2×1-reconstructed Si(001), otherwise H-terminated, reaction NH3(g) → NH2* + H* (dissociative adsorption) at the two atoms of one dimer (bare Si and bare Si), surface cell area 2.36 nm²; transition-state theory on HSE06-D3(BJ)//r2SCAN+rVV10 with a ωB97M-V cluster correction (remark: r2SCAN+rVV10 missed its lab check on barriers); log10(rate/s⁻¹) per free site from the gas at 1 Torr, 800 °C: 4.6; log10(rate/s⁻¹) per free site from the gas at 1 Torr, 1000 °C: 4.3; log10(k/s⁻¹) from the adsorbed state at 400 °C: 6.3; log10(k/s⁻¹) from the adsorbed state at 600 °C: 7.8; log10(k/s⁻¹) from the adsorbed state at 800 °C: 8.8; log10(k/s⁻¹) from the adsorbed state at 1000 °C: 9.4
alpha-cristobalite SiO₂ (101) surface bearing 4.9 F per square nanometre, ligand transfer F* + Hhfac → hfac* + HF, which hands hfac to a top Si atom (originally bonded to 3 O and 1 F), surface unit cell of 1.63 nm²; transition-state theory on r2SCAN+rVV10 (remark: this method missed its lab check on barriers; the products lie above the transition state); log10(rate/s⁻¹) per free site, from the gas at 1 Torr and 150 °C: -9.7; log10(rate/s⁻¹) per free site, from the gas at 1 Torr and 250 °C: -8.1; log10(rate/s⁻¹) per free site, from the gas at 1 Torr and 350 °C: -6.9; log10(k/s⁻¹) from the adsorbed state at 150 °C: -2.7; log10(k/s⁻¹) from the adsorbed state at 250 °C: 0.0; log10(k/s⁻¹) from the adsorbed state at 350 °C: 1.8